DFT results

1. indium arsenide, Mn incorporated on the In sublattice (Mn_In), q = -1, S = 5/2, without phonon–carrier scattering, n_def = 1×10²⁰ cm⁻³: r2SCAN + T-matrix and Boltzmann transport (remark: this method missed its lab check on dopants that give free carriers; the defect's scattering is probably a little low; leaves out scattering by the defect's spin or reorientation; the change in the bonds probably reaches beyond the atoms calculated; the host's gap nearly or wholly closes in this functional) avg. phonon-defect relaxation rate 1/τ_def (f = 0.5 THz) 0.058 ns⁻¹, avg. phonon-defect relaxation rate 1/τ_def (f = 1 THz) 1.7 ns⁻¹, avg. phonon-defect relaxation rate 1/τ_def (f = 1.5 THz) 17 ns⁻¹, avg. phonon-defect relaxation rate 1/τ_def (f = 2 THz) 36 ns⁻¹
2. indium nitride, As incorporated on the N sublattice (As_N), with 1 × 10²⁰ cm⁻³ of charge-neutral defects: HSE06 (partly with r2SCAN force constants) + T-matrix and Boltzmann transport (remark: the same calculation in r2SCAN missed its lab check) avg. phonon-defect relaxation rate 1/τ_def (f = 0.5 THz) 0.019 ns⁻¹, avg. phonon-defect relaxation rate 1/τ_def (f = 1 THz) 0.53 ns⁻¹, avg. phonon-defect relaxation rate 1/τ_def (f = 1.5 THz) 7.9 ns⁻¹, avg. phonon-defect relaxation rate 1/τ_def (f = 2 THz) 130 ns⁻¹, avg. phonon-defect relaxation rate 1/τ_def (f = 3 THz) 55 ns⁻¹, avg. phonon-defect relaxation rate 1/τ_def (f = 4 THz) 49 ns⁻¹
3. indium gallium zinc oxide (space group R3m, no. 160), B incorporated on the Ga sublattice (B_Ga), ordered approximant, 1×10²⁶ neutral defects/m³: r2SCAN + T-matrix and Boltzmann transport (remark: this method missed its lab check; the real, disordered material conducts heat much less well) avg. phonon-defect relaxation rate 1/τ_def (f = 1 THz) 0.33 ns⁻¹, avg. phonon-defect relaxation rate 1/τ_def (f = 1.5 THz) 2.4 ns⁻¹
4. corundum-type gallium(III) oxide, Mg interstitial (Mg_i), charge state +2, free-carrier scattering neglected, defect concentration 1 × 10²⁰ cm⁻³: HSE06 (partly with r2SCAN force constants) + T-matrix and Boltzmann transport (remark: the same calculation in r2SCAN missed its lab check on dopants that give free carriers; the defect's scattering is probably a little low) avg. phonon-defect relaxation rate 1/τ_def (f = 1.5 THz) 4.7 ns⁻¹, avg. phonon-defect relaxation rate 1/τ_def (f = 2 THz) 17 ns⁻¹, avg. phonon-defect relaxation rate 1/τ_def (f = 3 THz) 150 ns⁻¹, avg. phonon-defect relaxation rate 1/τ_def (f = 4 THz) 150 ns⁻¹, avg. phonon-defect relaxation rate 1/τ_def (f = 6 THz) 130 ns⁻¹, avg. phonon-defect relaxation rate 1/τ_def (f = 8 THz) 190 ns⁻¹
5. silicon, substitutional I dopant (I_Si), charge state +2, 1 unpaired electron, free-carrier scattering neglected, defect concentration 1 × 10²⁰ cm⁻³: HSE06 (partly with r2SCAN force constants) + T-matrix and Boltzmann transport (remark: the same calculation in r2SCAN missed its lab check on dopants that give free carriers; leaves out scattering by the defect's spin or reorientation; from a small supercell, whose images affect the defect strongly) avg. phonon-defect relaxation rate 1/τ_def (f = 1 THz) 1.0 ns⁻¹, avg. phonon-defect relaxation rate 1/τ_def (f = 1.5 THz) 8.9 ns⁻¹, avg. phonon-defect relaxation rate 1/τ_def (f = 2 THz) 180 ns⁻¹, avg. phonon-defect relaxation rate 1/τ_def (f = 3 THz) 170 ns⁻¹, avg. phonon-defect relaxation rate 1/τ_def (f = 4 THz) 170 ns⁻¹, avg. phonon-defect relaxation rate 1/τ_def (f = 6 THz) 120 ns⁻¹
6. 4H-silicon carbide, La incorporated on the C sublattice (La_C), 4H polytype, hexagonal C site, charge state +3, La relaxed off-center, free-carrier scattering neglected, defect concentration 1×10²⁰ cm⁻³: HSE06 (partly with r2SCAN force constants) + T-matrix and Boltzmann transport (remark: the same calculation in r2SCAN missed its lab check on dopants that give free carriers; the defect's scattering is probably a little low; from a small supercell, whose images affect the defect strongly) avg. phonon-defect relaxation rate 1/τ_def (f = 2 THz) 6.0 ns⁻¹, avg. phonon-defect relaxation rate 1/τ_def (f = 3 THz) 710 ns⁻¹, avg. phonon-defect relaxation rate 1/τ_def (f = 4 THz) 240 ns⁻¹, avg. phonon-defect relaxation rate 1/τ_def (f = 6 THz) 120 ns⁻¹, avg. phonon-defect relaxation rate 1/τ_def (f = 8 THz) 230 ns⁻¹, avg. phonon-defect relaxation rate 1/τ_def (f = 12 THz) 210 ns⁻¹
7. boron nitride (space group F-43m, no. 216), Fe incorporated on the B sublattice (Fe_B), q = -1, S = 4/2, without phonon–carrier scattering, n_def = 1×10²⁰ cm⁻³: r2SCAN + T-matrix and Boltzmann transport (remark: this method missed its lab check on dopants that give free carriers; the defect's scattering is probably a little low; leaves out scattering by the defect's spin or reorientation) avg. phonon-defect relaxation rate 1/τ_def (f = 3 THz) 0.76 ns⁻¹, avg. phonon-defect relaxation rate 1/τ_def (f = 4 THz) 4.5 ns⁻¹, avg. phonon-defect relaxation rate 1/τ_def (f = 6 THz) 550 ns⁻¹, avg. phonon-defect relaxation rate 1/τ_def (f = 8 THz) 190 ns⁻¹, avg. phonon-defect relaxation rate 1/τ_def (f = 12 THz) 79 ns⁻¹, avg. phonon-defect relaxation rate 1/τ_def (f = 16 THz) 120 ns⁻¹
8. gallium nitride, Co incorporated on the Ga sublattice (Co_Ga), charge state +2, free-carrier scattering neglected, defect concentration 1 × 10²⁰ cm⁻³: PBEsol (partly with r2SCAN force constants) + T-matrix and Boltzmann transport (remark: the same calculation in r2SCAN missed its lab check on dopants that give free carriers; the defect's scattering is probably a little low; the change in the bonds probably reaches beyond the atoms calculated; from a small supercell, whose images affect the defect strongly) avg. phonon-defect relaxation rate 1/τ_def (f = 1 THz) 0.010 ns⁻¹, avg. phonon-defect relaxation rate 1/τ_def (f = 1.5 THz) 0.070 ns⁻¹, avg. phonon-defect relaxation rate 1/τ_def (f = 2 THz) 0.29 ns⁻¹, avg. phonon-defect relaxation rate 1/τ_def (f = 3 THz) 2.5 ns⁻¹, avg. phonon-defect relaxation rate 1/τ_def (f = 4 THz) 15 ns⁻¹, avg. phonon-defect relaxation rate 1/τ_def (f = 6 THz) 53 ns⁻¹
9. zinc oxide, Pt incorporated on the Zn sublattice (Pt_Zn), neutral, 2 unpaired electrons, off-centre Pt, 1×10²⁰ cm⁻³ defects: HSE06 (partly with r2SCAN force constants) + T-matrix and Boltzmann transport (remark: the same calculation in r2SCAN missed its lab check; leaves out scattering by the defect's spin or reorientation) avg. phonon-defect relaxation rate 1/τ_def (f = 1.5 THz) 23 ns⁻¹, avg. phonon-defect relaxation rate 1/τ_def (f = 2 THz) 95 ns⁻¹, avg. phonon-defect relaxation rate 1/τ_def (f = 3 THz) 52 ns⁻¹, avg. phonon-defect relaxation rate 1/τ_def (f = 4 THz) 51 ns⁻¹
10. zinc-blende Ge0.5Si0.5, Fe incorporated on the Si sublattice (Fe_Si), ordered model, q = -2, spin moment 4 μ_B, without phonon-carrier scattering, n_def = 1×10²⁰ cm⁻³: r2SCAN + T-matrix and Boltzmann transport (remark: this method missed its lab check on dopants that give free carriers; leaves out scattering by the defect's spin or reorientation; the real, disordered material conducts heat much less well) avg. phonon-defect relaxation rate 1/τ_def (f = 0.5 THz) 0.029 ns⁻¹, avg. phonon-defect relaxation rate 1/τ_def (f = 1 THz) 0.54 ns⁻¹, avg. phonon-defect relaxation rate 1/τ_def (f = 1.5 THz) 4.1 ns⁻¹, avg. phonon-defect relaxation rate 1/τ_def (f = 2 THz) 71 ns⁻¹, avg. phonon-defect relaxation rate 1/τ_def (f = 3 THz) 110 ns⁻¹, avg. phonon-defect relaxation rate 1/τ_def (f = 4 THz) 73 ns⁻¹
11. wurtzite beryllium oxide (space group P63mc, no. 186), B interstitial (B_i), charge state +3, free-carrier scattering neglected, defect concentration 1 × 10²⁰ cm⁻³: r2SCAN + T-matrix and Boltzmann transport (remark: this method missed its lab check on dopants that give free carriers; the defect's scattering is probably a little low) avg. phonon-defect relaxation rate 1/τ_def (f = 3 THz) 1.2 ns⁻¹, avg. phonon-defect relaxation rate 1/τ_def (f = 4 THz) 14 ns⁻¹, avg. phonon-defect relaxation rate 1/τ_def (f = 6 THz) 59 ns⁻¹, avg. phonon-defect relaxation rate 1/τ_def (f = 8 THz) 78 ns⁻¹, avg. phonon-defect relaxation rate 1/τ_def (f = 12 THz) 180 ns⁻¹, avg. phonon-defect relaxation rate 1/τ_def (f = 16 THz) 240 ns⁻¹
12. beta-silicon nitride (space group P63/m, no. 176), P incorporated on the Si sublattice (P_Si), q = -3, P relaxed into a vacancy–P_i-like complex, phonon–electron scattering omitted, n_def = 1 × 10^20 cm^-3: PBEsol (partly with r2SCAN force constants) + T-matrix and Boltzmann transport (remark: the same calculation in r2SCAN missed its lab check on dopants that give free carriers; the defect's scattering is probably a little low; this method makes the pure crystal's conductivity far too high) avg. phonon-defect relaxation rate 1/τ_def (f = 2 THz) 1.2 ns⁻¹, avg. phonon-defect relaxation rate 1/τ_def (f = 3 THz) 11 ns⁻¹, avg. phonon-defect relaxation rate 1/τ_def (f = 4 THz) 57 ns⁻¹, avg. phonon-defect relaxation rate 1/τ_def (f = 6 THz) 220 ns⁻¹, avg. phonon-defect relaxation rate 1/τ_def (f = 8 THz) 220 ns⁻¹, avg. phonon-defect relaxation rate 1/τ_def (f = 12 THz) 200 ns⁻¹